Relaxed structures from a DFT study of these cases:
- a 2-atom Zn cluster on bare β-Si3N4(0001)
- a single Zn adatom on bare β-Si3N4(0001)
- a 3-atom Zn cluster on bare β-Si3N4(0001)
- a 4-atom Zn cluster on bare β-Si3N4(0001)
- a 5-atom Zn cluster on bare β-Si3N4(0001)
- a 6-atom Zn cluster on bare β-Si3N4(0001)

They can include metastable forms and reference structures, such as a clean host or a free molecule. Learned potentials proposed many of the starting structures, and made any amorphous part.

A slab (H18N60Si45Zn4), relaxed in r2SCAN+rVV10 with the first 60 atoms held:
127
Lattice="13.1581 0 0 -6.5791 11.3953 0 0 0 25.8" pbc="T T F"
H 10.907 0.976 2
H 6.859 1.36 2
H 1.971 1.461 2
H 4.328 4.775 2
H 0.28 5.159 2
H 8.55 5.26 2
H -2.251 8.573 2
H 6.859 8.957 2
H 1.971 9.058 2
H 4.547 1.866 2.36
H -0.658 2.726 2.36
H 9.269 3.005 2.36
H -2.032 5.664 2.36
H 5.922 6.525 2.36
H 2.69 6.803 2.36
H 4.547 9.463 2.36
H -0.657 10.323 2.36
H -3.889 10.601 2.36
N 8.772 0 3.197
Si 10.487 0.212 3.197
Si 7.731 1.379 3.197
Si 1.52 2.207 3.197
N -0.204 2.392 3.197
N 4.609 2.426 3.197
N 8.752 2.779 3.197
N 2.193 3.798 3.197
Si 3.908 4.011 3.197
Si 1.152 5.177 3.197
Si 8.099 6.006 3.197
N -1.97 6.225 3.197
N 6.376 6.19 3.197
N 2.173 6.577 3.197
N -4.386 7.597 3.197
Si -2.672 7.809 3.197
Si 7.731 8.975 3.197
Si 1.52 9.804 3.197
N -0.204 9.989 3.197
N 4.609 10.023 3.197
N -4.406 10.375 3.197
N 4.386 0 4.649
N 10.985 1.02 4.649
N 1.97 1.372 4.649
N 6.782 1.406 4.649
Si 5.059 1.591 4.649
Si -1.152 2.42 4.649
Si 9.251 3.586 4.649
N -2.193 3.798 4.649
N 4.406 4.818 4.649
N 0.203 5.205 4.649
N 8.549 5.171 4.649
Si -1.52 5.39 4.649
Si 5.427 6.218 4.649
Si 2.672 7.384 4.649
N 4.386 7.597 4.649
N -2.173 8.617 4.649
N 1.97 8.969 4.649
N 6.782 9.003 4.649
Si 5.059 9.188 4.649
Si -1.152 10.017 4.649
Si -3.908 11.183 4.649
N 8.769 0.001 6.128
Si 10.498 0.194 6.076
Si 7.737 1.409 6.107
Si 1.5 2.208 6.072
N -0.222 2.356 6.109
N 4.629 2.41 6.104
N 8.759 2.805 6.107
N 2.197 3.807 6.13
Si 3.932 3.99 6.106
Si 1.172 5.199 6.065
Si 8.083 6 6.106
N -1.919 6.217 6.114
N 6.356 6.182 6.098
N 2.158 6.623 6.121
N -4.384 7.597 6.121
Si -2.66 7.78 6.072
Si 7.74 8.993 6.073
Si 1.482 9.816 6.067
N -0.236 9.95 6.113
N 4.647 10.016 6.113
N -4.436 10.415 6.106
N 2.042 1.439 7.538
N 0.26 5.173 7.549
N -2.253 8.599 7.549
N 6.803 8.917 7.546
N 10.91 1.038 7.552
N 6.793 1.371 7.559
Si 5.053 1.519 7.568
Si -1.146 2.402 7.635
Si 9.301 3.613 7.579
N -2.148 3.805 7.576
N 4.372 4.824 7.569
N 8.597 5.213 7.556
Si -1.485 5.391 7.638
Si 5.416 6.239 7.573
Si 2.652 7.451 7.599
N 4.361 7.614 7.618
N 1.986 9.048 7.553
Si 5.08 9.202 7.64
Si -1.184 9.973 7.631
Si -3.928 11.189 7.629
N -2.211 11.348 7.559
Si 1.387 2.388 8.778
Si 1.387 5.232 8.79
Si -2.714 7.554 8.803
Si -5.181 9.013 8.775
Si 1.306 10.004 8.792
Si 3.803 11.388 8.781
Si 7.723 1.51 9.046
N 4.527 2.327 8.962
N -0.197 2.417 9.025
N 8.823 2.777 8.976
Si 4.021 3.912 9.019
Si 8.027 5.967 9.046
N 6.378 6.247 8.954
N -0.274 9.965 9.047
N 4.583 10.004 9.034
N -4.42 10.402 9.026
N -1.905 6.191 9.054
N 2.163 6.648 9.054
N 8.73 0.026 9.273
N 2.233 3.825 9.272
N -4.368 7.58 9.272
Zn 5.942 2.632 10.259
Zn 8.033 3.977 10.311
Zn 5.513 5.27 10.446
Zn 3.597 6.719 10.493

A slab (H18N60Si45Zn4), relaxed in r2SCAN+rVV10 with the first 60 atoms held:
127
Lattice="13.1581 0 0 -6.5791 11.3953 0 0 0 25.8" pbc="T T F"
H 10.907 0.976 2
H 6.859 1.36 2
H 1.971 1.461 2
H 4.328 4.775 2
H 0.28 5.159 2
H 8.55 5.26 2
H -2.251 8.573 2
H 6.859 8.957 2
H 1.971 9.058 2
H 4.547 1.866 2.36
H -0.658 2.726 2.36
H 9.269 3.005 2.36
H -2.032 5.664 2.36
H 5.922 6.525 2.36
H 2.69 6.803 2.36
H 4.547 9.463 2.36
H -0.657 10.323 2.36
H -3.889 10.601 2.36
N 8.772 0 3.197
Si 10.487 0.212 3.197
Si 7.731 1.379 3.197
Si 1.52 2.207 3.197
N -0.204 2.392 3.197
N 4.609 2.426 3.197
N 8.752 2.779 3.197
N 2.193 3.798 3.197
Si 3.908 4.011 3.197
Si 1.152 5.177 3.197
Si 8.099 6.006 3.197
N -1.97 6.225 3.197
N 6.376 6.19 3.197
N 2.173 6.577 3.197
N -4.386 7.597 3.197
Si -2.672 7.809 3.197
Si 7.731 8.975 3.197
Si 1.52 9.804 3.197
N -0.204 9.989 3.197
N 4.609 10.023 3.197
N -4.406 10.375 3.197
N 4.386 0 4.649
N 10.985 1.02 4.649
N 1.97 1.372 4.649
N 6.782 1.406 4.649
Si 5.059 1.591 4.649
Si -1.152 2.42 4.649
Si 9.251 3.586 4.649
N -2.193 3.798 4.649
N 4.406 4.818 4.649
N 0.203 5.205 4.649
N 8.549 5.171 4.649
Si -1.52 5.39 4.649
Si 5.427 6.218 4.649
Si 2.672 7.384 4.649
N 4.386 7.597 4.649
N -2.173 8.617 4.649
N 1.97 8.969 4.649
N 6.782 9.003 4.649
Si 5.059 9.188 4.649
Si -1.152 10.017 4.649
Si -3.908 11.183 4.649
Si 10.494 0.185 6.065
Si 7.741 1.395 6.072
Si 1.488 2.213 6.072
N -0.236 2.35 6.113
N 4.658 2.433 6.105
N 8.73 2.812 6.107
N 2.191 3.798 6.12
Si 3.917 3.994 6.073
Si 1.153 5.195 6.107
Si 8.077 6.006 6.076
N -1.952 6.205 6.106
N 6.351 6.161 6.113
N 2.176 6.598 6.099
N -4.383 7.6 6.128
Si -2.648 7.789 6.108
Si 7.76 9.002 6.067
Si 1.489 9.793 6.107
N -0.228 9.98 6.104
N 4.657 10.014 6.12
N -4.424 10.423 6.113
N 2.197 11.388 6.128
N 10.926 0.987 7.547
N 6.804 1.311 7.538
N 1.994 1.45 7.548
N 4.321 4.845 7.545
N 8.601 5.226 7.549
N 4.354 0.04 7.557
Si 5.074 1.606 7.629
Si -1.169 2.387 7.636
Si 9.232 3.59 7.634
N 10.947 3.754 7.572
N 0.214 5.145 7.556
Si -1.525 5.33 7.577
Si 5.429 6.195 7.64
Si 2.695 7.384 7.575
N 4.414 7.611 7.618
N -2.207 8.624 7.561
N 6.843 8.949 7.551
N 1.993 8.996 7.57
Si 5.128 9.173 7.598
Si -1.21 10.059 7.568
Si -3.929 11.234 7.631
Si 7.955 1.403 8.776
Si 1.319 2.373 8.802
Si 3.815 3.782 8.775
Si 7.961 6.205 8.781
Si -5.147 9.06 8.79
Si 3.837 11.376 8.789
N 4.636 2.426 9.024
N 8.77 2.762 9.025
Si 1.15 5.264 9.05
N -2.021 6.156 8.971
N 6.372 6.224 9.034
N 2.224 6.546 8.957
Si -2.555 7.744 9.044
Si 1.377 9.754 9.023
N -0.249 10.108 8.962
N -4.391 10.448 9.046
N -0.266 2.351 9.051
N 4.686 10.001 9.052
N 2.167 3.794 9.269
N -4.344 7.62 9.275
N 2.197 11.348 9.271
Zn -0.591 6.226 10.31
Zn -0.684 8.726 10.257
Zn 1.87 7.804 10.446
Zn 4.078 8.717 10.506

A slab (H18N60Si45Zn4), relaxed in r2SCAN+rVV10 with the first 60 atoms held:
127
Lattice="13.1581 0 0 -6.5791 11.3953 0 0 0 25.8" pbc="T T F"
H 10.907 0.976 2
H 6.859 1.36 2
H 1.971 1.461 2
H 4.328 4.775 2
H 0.28 5.159 2
H 8.55 5.26 2
H -2.251 8.573 2
H 6.859 8.957 2
H 1.971 9.058 2
H 4.547 1.866 2.36
H -0.658 2.726 2.36
H 9.269 3.005 2.36
H -2.032 5.664 2.36
H 5.922 6.525 2.36
H 2.69 6.803 2.36
H 4.547 9.463 2.36
H -0.657 10.323 2.36
H -3.889 10.601 2.36
N 8.772 0 3.197
Si 10.487 0.212 3.197
Si 7.731 1.379 3.197
Si 1.52 2.207 3.197
N -0.204 2.392 3.197
N 4.609 2.426 3.197
N 8.752 2.779 3.197
N 2.193 3.798 3.197
Si 3.908 4.011 3.197
Si 1.152 5.177 3.197
Si 8.099 6.006 3.197
N -1.97 6.225 3.197
N 6.376 6.19 3.197
N 2.173 6.577 3.197
N -4.386 7.597 3.197
Si -2.672 7.809 3.197
Si 7.731 8.975 3.197
Si 1.52 9.804 3.197
N -0.204 9.989 3.197
N 4.609 10.023 3.197
N -4.406 10.375 3.197
N 4.386 0 4.649
N 10.985 1.02 4.649
N 1.97 1.372 4.649
N 6.782 1.406 4.649
Si 5.059 1.591 4.649
Si -1.152 2.42 4.649
Si 9.251 3.586 4.649
N -2.193 3.798 4.649
N 4.406 4.818 4.649
N 0.203 5.205 4.649
N 8.549 5.171 4.649
Si -1.52 5.39 4.649
Si 5.427 6.218 4.649
Si 2.672 7.384 4.649
N 4.386 7.597 4.649
N -2.173 8.617 4.649
N 1.97 8.969 4.649
N 6.782 9.003 4.649
Si 5.059 9.188 4.649
Si -1.152 10.017 4.649
Si -3.908 11.183 4.649
Si 10.49 0.185 6.067
Si 7.732 1.397 6.105
Si 1.494 2.218 6.067
N -0.231 2.361 6.111
N 4.63 2.42 6.106
N 8.747 2.8 6.106
N 2.191 3.811 6.122
Si 3.923 4 6.105
Si 1.166 5.208 6.073
Si 8.082 5.998 6.105
N -1.929 6.212 6.114
N 6.36 6.175 6.106
N 2.164 6.619 6.114
N -4.374 7.593 6.122
Si -2.652 7.782 6.073
Si 7.753 8.992 6.067
Si 1.486 9.801 6.073
N -0.235 9.959 6.114
N 4.65 10.016 6.111
N -4.42 10.415 6.111
N 2.183 11.387 6.122
N 10.891 1.028 7.535
N 2.024 1.449 7.535
N 0.232 5.15 7.547
N -2.235 8.619 7.547
N 6.822 8.918 7.535
N 2.003 9.021 7.547
N 6.809 1.385 7.568
Si 5.06 1.579 7.581
Si -1.173 2.389 7.629
Si 9.261 3.593 7.581
N -2.187 3.794 7.588
N 4.374 4.806 7.568
N 8.554 5.204 7.568
Si -1.5 5.376 7.631
Si 5.416 6.224 7.581
Si 2.673 7.408 7.631
N 4.387 7.605 7.588
Si 5.096 9.185 7.629
Si -1.174 10.006 7.631
Si -3.924 11.217 7.629
N -2.201 11.392 7.588
Si 1.321 2.376 8.767
Si 1.377 5.254 8.792
Si -2.718 7.576 8.792
Si -5.182 9.063 8.767
Si 1.341 9.961 8.792
Si 3.861 11.352 8.767
N -0.259 2.349 9.037
N 4.56 2.389 9.021
N 8.809 2.755 9.021
N -1.963 6.179 9.042
N 6.368 6.252 9.021
N 2.21 6.606 9.042
N -0.247 10.006 9.042
N 4.675 9.997 9.037
N -4.416 10.446 9.037
Si 7.767 1.422 9.057
Si 3.927 3.958 9.057
Si 8.043 6.016 9.057
N 2.156 3.794 9.255
N -4.371 7.631 9.255
N 2.215 11.365 9.255
Zn 5.833 1.748 10.288
Zn 8.726 4.178 10.287
Zn 5.177 5.468 10.288
Zn 6.579 3.798 11.712

A slab (H18N60Si45Zn4), relaxed in PBEsol with the first 60 atoms held:
127
Lattice="13.1581 0 0 -6.5791 11.3953 0 0 0 25.8" pbc="T T F"
H 10.907 0.976 2
H 6.859 1.36 2
H 1.971 1.461 2
H 4.328 4.775 2
H 0.28 5.159 2
H 8.55 5.26 2
H -2.251 8.573 2
H 6.859 8.957 2
H 1.971 9.058 2
H 4.547 1.866 2.36
H -0.658 2.726 2.36
H 9.269 3.005 2.36
H -2.032 5.664 2.36
H 5.922 6.525 2.36
H 2.69 6.803 2.36
H 4.547 9.463 2.36
H -0.657 10.323 2.36
H -3.889 10.601 2.36
N 8.772 0 3.197
Si 10.487 0.212 3.197
Si 7.731 1.379 3.197
Si 1.52 2.207 3.197
N -0.204 2.392 3.197
N 4.609 2.426 3.197
N 8.752 2.779 3.197
N 2.193 3.798 3.197
Si 3.908 4.011 3.197
Si 1.152 5.177 3.197
Si 8.099 6.006 3.197
N -1.97 6.225 3.197
N 6.376 6.19 3.197
N 2.173 6.577 3.197
N -4.386 7.597 3.197
Si -2.672 7.809 3.197
Si 7.731 8.975 3.197
Si 1.52 9.804 3.197
N -0.204 9.989 3.197
N 4.609 10.023 3.197
N -4.406 10.375 3.197
N 4.386 0 4.649
N 10.985 1.02 4.649
N 1.97 1.372 4.649
N 6.782 1.406 4.649
Si 5.059 1.591 4.649
Si -1.152 2.42 4.649
Si 9.251 3.586 4.649
N -2.193 3.798 4.649
N 4.406 4.818 4.649
N 0.203 5.205 4.649
N 8.549 5.171 4.649
Si -1.52 5.39 4.649
Si 5.427 6.218 4.649
Si 2.672 7.384 4.649
N 4.386 7.597 4.649
N -2.173 8.617 4.649
N 1.97 8.969 4.649
N 6.782 9.003 4.649
Si 5.059 9.188 4.649
Si -1.152 10.017 4.649
Si -3.908 11.183 4.649
N 8.769 0.001 6.142
Si 10.497 0.199 6.085
Si 7.73 1.406 6.117
Si 1.504 2.207 6.079
N -0.221 2.357 6.114
N 4.628 2.413 6.11
N 8.756 2.804 6.114
N 2.197 3.807 6.145
Si 3.933 3.997 6.115
Si 1.167 5.197 6.072
Si 8.089 5.996 6.114
N -1.919 6.218 6.119
N 6.359 6.18 6.104
N 2.157 6.621 6.126
N -4.384 7.597 6.132
Si -2.66 7.784 6.079
Si 7.737 8.99 6.081
Si 1.487 9.813 6.075
N -0.234 9.948 6.118
N 4.648 10.018 6.119
N -4.439 10.415 6.111
N 2.052 1.435 7.544
N 10.908 1.049 7.561
N 6.786 1.361 7.568
Si 5.045 1.524 7.579
Si -1.136 2.407 7.646
Si 9.295 3.602 7.597
N -2.151 3.802 7.591
N 4.373 4.832 7.582
N 0.248 5.169 7.554
N 8.612 5.215 7.565
Si -1.499 5.395 7.648
Si 5.427 6.244 7.588
Si 2.651 7.441 7.612
N 4.362 7.614 7.634
N -2.252 8.608 7.557
N 6.797 8.908 7.554
N 1.993 9.043 7.561
Si -1.173 9.979 7.642
Si -3.929 11.179 7.639
N -2.212 11.347 7.567
Si 5.073 9.208 7.652
Si 1.397 2.388 8.787
Si 1.379 5.22 8.8
Si -2.712 7.559 8.815
Si -5.18 9.011 8.784
Si 1.311 10.006 8.803
Si 3.8 11.387 8.79
N 4.516 2.327 8.987
N -0.194 2.429 9.049
N 8.801 2.78 9.007
Si 4.024 3.927 9.039
N 6.39 6.247 8.979
Si 7.699 1.495 9.075
Si 8.052 5.963 9.065
N -1.909 6.186 9.081
N 2.157 6.644 9.076
N -0.276 9.968 9.073
N 4.589 10.002 9.061
N -4.419 10.407 9.052
N 8.733 0.024 9.306
N 2.238 3.824 9.306
N -4.364 7.584 9.305
Zn 5.943 2.601 10.279
Zn 8.003 3.979 10.329
Zn 5.598 5.191 10.452
Zn 3.63 6.593 10.458

A slab (H18N60Si45Zn4), relaxed in rev-vdW-DF2 with the first 60 atoms held:
127
Lattice="13.1581 0 0 -6.5791 11.3953 0 0 0 25.8" pbc="T T F"
H 10.907 0.976 2
H 6.859 1.36 2
H 1.971 1.461 2
H 4.328 4.775 2
H 0.28 5.159 2
H 8.55 5.26 2
H -2.251 8.573 2
H 6.859 8.957 2
H 1.971 9.058 2
H 4.547 1.866 2.36
H -0.658 2.726 2.36
H 9.269 3.005 2.36
H -2.032 5.664 2.36
H 5.922 6.525 2.36
H 2.69 6.803 2.36
H 4.547 9.463 2.36
H -0.657 10.323 2.36
H -3.889 10.601 2.36
N 8.772 0 3.197
Si 10.487 0.212 3.197
Si 7.731 1.379 3.197
Si 1.52 2.207 3.197
N -0.204 2.392 3.197
N 4.609 2.426 3.197
N 8.752 2.779 3.197
N 2.193 3.798 3.197
Si 3.908 4.011 3.197
Si 1.152 5.177 3.197
Si 8.099 6.006 3.197
N -1.97 6.225 3.197
N 6.376 6.19 3.197
N 2.173 6.577 3.197
N -4.386 7.597 3.197
Si -2.672 7.809 3.197
Si 7.731 8.975 3.197
Si 1.52 9.804 3.197
N -0.204 9.989 3.197
N 4.609 10.023 3.197
N -4.406 10.375 3.197
N 4.386 0 4.649
N 10.985 1.02 4.649
N 1.97 1.372 4.649
N 6.782 1.406 4.649
Si 5.059 1.591 4.649
Si -1.152 2.42 4.649
Si 9.251 3.586 4.649
N -2.193 3.798 4.649
N 4.406 4.818 4.649
N 0.203 5.205 4.649
N 8.549 5.171 4.649
Si -1.52 5.39 4.649
Si 5.427 6.218 4.649
Si 2.672 7.384 4.649
N 4.386 7.597 4.649
N -2.173 8.617 4.649
N 1.97 8.969 4.649
N 6.782 9.003 4.649
Si 5.059 9.188 4.649
Si -1.152 10.017 4.649
Si -3.908 11.183 4.649
N 8.766 0.003 6.143
Si 10.498 0.197 6.088
Si 7.73 1.409 6.12
Si 1.504 2.206 6.085
N -0.222 2.354 6.12
N 4.633 2.412 6.118
N 8.757 2.805 6.117
N 2.198 3.806 6.141
Si 3.934 3.997 6.122
Si 1.167 5.197 6.08
Si 8.084 5.992 6.122
N -1.918 6.216 6.126
N 6.355 6.179 6.112
N 2.157 6.623 6.13
N -4.384 7.593 6.137
Si -2.658 7.783 6.087
Si 7.738 8.991 6.087
Si 1.484 9.812 6.081
N -0.239 9.951 6.126
N 4.649 10.017 6.124
N -4.436 10.417 6.118
N 10.913 1.034 7.57
N 2.042 1.44 7.562
N 6.794 1.373 7.591
Si 5.046 1.535 7.598
Si 9.301 3.6 7.6
N -2.147 3.804 7.588
N 4.37 4.827 7.594
N 0.259 5.168 7.57
N 8.584 5.202 7.589
Si 5.418 6.24 7.598
Si 2.648 7.44 7.623
N 4.36 7.616 7.628
N -2.253 8.601 7.573
N 6.801 8.916 7.565
N 1.989 9.046 7.571
N -2.212 11.354 7.581
Si -1.14 2.4 7.655
Si -1.485 5.394 7.657
Si 5.076 9.203 7.657
Si -1.18 9.977 7.654
Si -3.933 11.186 7.652
Si 1.385 2.385 8.819
Si 1.375 5.243 8.838
Si -2.708 7.561 8.847
Si -5.196 9.011 8.819
Si 1.311 9.982 8.835
Si 3.819 11.393 8.826
N 4.538 2.34 9.012
N 8.858 2.75 9.009
N 6.367 6.262 9.005
Si 7.742 1.495 9.069
N -0.209 2.414 9.069
Si 4.022 3.935 9.073
Si 8.018 5.956 9.088
N -1.913 6.176 9.094
N 2.156 6.666 9.097
N -0.28 9.979 9.091
N 4.588 9.99 9.078
N -4.411 10.4 9.068
N 8.737 0.013 9.324
N 2.225 3.829 9.319
N -4.372 7.574 9.32
Zn 5.952 2.562 10.353
Zn 8.125 3.971 10.388
Zn 5.366 5.405 10.5
Zn 3.51 6.958 10.703

A slab (H18N60Si45Zn4), relaxed in PBEsol with the first 60 atoms held:
127
Lattice="13.1581 0 0 -6.5791 11.3953 0 0 0 25.8" pbc="T T F"
H 10.907 0.976 2
H 6.859 1.36 2
H 1.971 1.461 2
H 4.328 4.775 2
H 0.28 5.159 2
H 8.55 5.26 2
H -2.251 8.573 2
H 6.859 8.957 2
H 1.971 9.058 2
H 4.547 1.866 2.36
H -0.658 2.726 2.36
H 9.269 3.005 2.36
H -2.032 5.664 2.36
H 5.922 6.525 2.36
H 2.69 6.803 2.36
H 4.547 9.463 2.36
H -0.657 10.323 2.36
H -3.889 10.601 2.36
N 8.772 0 3.197
Si 10.487 0.212 3.197
Si 7.731 1.379 3.197
Si 1.52 2.207 3.197
N -0.204 2.392 3.197
N 4.609 2.426 3.197
N 8.752 2.779 3.197
N 2.193 3.798 3.197
Si 3.908 4.011 3.197
Si 1.152 5.177 3.197
Si 8.099 6.006 3.197
N -1.97 6.225 3.197
N 6.376 6.19 3.197
N 2.173 6.577 3.197
N -4.386 7.597 3.197
Si -2.672 7.809 3.197
Si 7.731 8.975 3.197
Si 1.52 9.804 3.197
N -0.204 9.989 3.197
N 4.609 10.023 3.197
N -4.406 10.375 3.197
N 4.386 0 4.649
N 10.985 1.02 4.649
N 1.97 1.372 4.649
N 6.782 1.406 4.649
Si 5.059 1.591 4.649
Si -1.152 2.42 4.649
Si 9.251 3.586 4.649
N -2.193 3.798 4.649
N 4.406 4.818 4.649
N 0.203 5.205 4.649
N 8.549 5.171 4.649
Si -1.52 5.39 4.649
Si 5.427 6.218 4.649
Si 2.672 7.384 4.649
N 4.386 7.597 4.649
N -2.173 8.617 4.649
N 1.97 8.969 4.649
N 6.782 9.003 4.649
Si 5.059 9.188 4.649
Si -1.152 10.017 4.649
Si -3.908 11.183 4.649
Si 10.489 0.189 6.074
Si 7.726 1.395 6.113
Si 1.498 2.217 6.074
N -0.229 2.36 6.116
N 4.631 2.423 6.112
N 8.744 2.8 6.112
N 2.191 3.812 6.136
Si 3.923 4.006 6.114
Si 1.161 5.207 6.081
Si 8.087 5.994 6.113
N -1.928 6.213 6.121
N 6.361 6.173 6.112
N 2.162 6.619 6.121
N -4.374 7.592 6.136
Si -2.651 7.786 6.081
Si 7.75 8.989 6.074
Si 1.489 9.798 6.081
N -0.234 9.959 6.121
N 4.65 10.017 6.116
N -4.421 10.414 6.116
N 2.182 11.387 6.136
N 10.888 1.037 7.543
N 2.033 1.447 7.543
N 6.816 8.911 7.543
N 6.804 1.381 7.58
Si 5.052 1.584 7.595
Si -1.165 2.393 7.639
Si 9.26 3.584 7.595
N -2.186 3.793 7.598
N 4.373 4.812 7.581
N 0.225 5.149 7.558
N 8.56 5.202 7.58
Si -1.51 5.381 7.642
Si 5.425 6.228 7.595
Si 2.674 7.398 7.642
N 4.387 7.606 7.598
N -2.233 8.626 7.558
N 2.007 9.016 7.558
Si 5.089 9.191 7.639
Si -1.165 10.013 7.642
Si -3.925 11.207 7.639
N -2.202 11.392 7.598
Si 1.323 2.377 8.778
Si 1.377 5.249 8.804
Si -2.722 7.578 8.804
Si -5.183 9.061 8.778
Si 1.345 9.964 8.804
Si 3.859 11.353 8.778
N 4.551 2.39 9.045
N 8.812 2.747 9.045
N 6.373 6.258 9.045
Si 7.759 1.414 9.076
N -0.263 2.349 9.063
Si 3.924 3.969 9.076
Si 8.054 6.013 9.076
N -1.972 6.171 9.069
N 2.221 6.602 9.069
N -0.249 10.018 9.069
N 4.676 9.993 9.063
N -4.413 10.449 9.063
N 2.155 3.793 9.292
N -4.372 7.633 9.292
N 2.217 11.365 9.292
Zn 5.829 1.756 10.304
Zn 8.723 4.17 10.305
Zn 5.186 5.469 10.305
Zn 6.579 3.798 11.717

A slab (H18N60Si45Zn4), relaxed in rev-vdW-DF2 with the first 60 atoms held:
127
Lattice="13.1581 0 0 -6.5791 11.3953 0 0 0 25.8" pbc="T T F"
H 10.907 0.976 2
H 6.859 1.36 2
H 1.971 1.461 2
H 4.328 4.775 2
H 0.28 5.159 2
H 8.55 5.26 2
H -2.251 8.573 2
H 6.859 8.957 2
H 1.971 9.058 2
H 4.547 1.866 2.36
H -0.658 2.726 2.36
H 9.269 3.005 2.36
H -2.032 5.664 2.36
H 5.922 6.525 2.36
H 2.69 6.803 2.36
H 4.547 9.463 2.36
H -0.657 10.323 2.36
H -3.889 10.601 2.36
N 8.772 0 3.197
Si 10.487 0.212 3.197
Si 7.731 1.379 3.197
Si 1.52 2.207 3.197
N -0.204 2.392 3.197
N 4.609 2.426 3.197
N 8.752 2.779 3.197
N 2.193 3.798 3.197
Si 3.908 4.011 3.197
Si 1.152 5.177 3.197
Si 8.099 6.006 3.197
N -1.97 6.225 3.197
N 6.376 6.19 3.197
N 2.173 6.577 3.197
N -4.386 7.597 3.197
Si -2.672 7.809 3.197
Si 7.731 8.975 3.197
Si 1.52 9.804 3.197
N -0.204 9.989 3.197
N 4.609 10.023 3.197
N -4.406 10.375 3.197
N 4.386 0 4.649
N 10.985 1.02 4.649
N 1.97 1.372 4.649
N 6.782 1.406 4.649
Si 5.059 1.591 4.649
Si -1.152 2.42 4.649
Si 9.251 3.586 4.649
N -2.193 3.798 4.649
N 4.406 4.818 4.649
N 0.203 5.205 4.649
N 8.549 5.171 4.649
Si -1.52 5.39 4.649
Si 5.427 6.218 4.649
Si 2.672 7.384 4.649
N 4.386 7.597 4.649
N -2.173 8.617 4.649
N 1.97 8.969 4.649
N 6.782 9.003 4.649
Si 5.059 9.188 4.649
Si -1.152 10.017 4.649
Si -3.908 11.183 4.649
Si 10.491 0.188 6.081
Si 7.726 1.396 6.119
Si 1.496 2.216 6.081
N -0.232 2.36 6.123
N 4.634 2.422 6.118
N 8.744 2.802 6.118
N 2.191 3.811 6.136
Si 3.925 4.006 6.119
Si 1.161 5.207 6.086
Si 8.086 5.993 6.119
N -1.928 6.211 6.127
N 6.359 6.171 6.118
N 2.164 6.62 6.127
N -4.374 7.592 6.136
Si -2.65 7.786 6.086
Si 7.75 8.991 6.081
Si 1.488 9.798 6.086
N -0.236 9.96 6.127
N 4.652 10.015 6.123
N -4.42 10.417 6.123
N 2.183 11.387 6.136
N 4.379 0 7.608
N 10.89 1.028 7.556
N 6.81 1.385 7.594
N 2.024 1.45 7.556
Si 5.058 1.589 7.607
Si -1.17 2.389 7.65
Si 9.252 3.586 7.607
N -2.19 3.793 7.608
N 4.373 4.805 7.595
N 0.229 5.151 7.569
N 8.554 5.205 7.595
Si 5.426 6.22 7.607
N 4.389 7.603 7.608
N -2.233 8.621 7.569
N 6.822 8.917 7.556
N 2.003 9.018 7.569
Si 5.095 9.188 7.65
Si -3.926 11.214 7.65
Si -1.506 5.38 7.652
Si 2.672 7.401 7.652
Si -1.167 10.009 7.652
Si 1.322 2.365 8.812
Si 1.361 5.256 8.837
Si -2.708 7.588 8.837
Si -5.192 9.068 8.812
Si 1.346 9.946 8.837
Si 3.87 11.358 8.812
Si 7.759 1.417 9.098
N -0.27 2.351 9.08
N 4.559 2.39 9.065
N 8.809 2.754 9.065
Si 3.927 3.967 9.098
Si 8.051 6.011 9.099
N -1.966 6.17 9.085
N 6.369 6.252 9.065
N 2.219 6.607 9.085
N -0.253 10.013 9.085
N 4.678 9.987 9.08
N -4.409 10.453 9.08
N 2.151 3.794 9.304
N -4.369 7.636 9.304
N 2.217 11.361 9.304
Zn 5.818 1.69 10.353
Zn 8.784 4.194 10.353
Zn 5.134 5.511 10.353
Zn 6.579 3.798 11.826
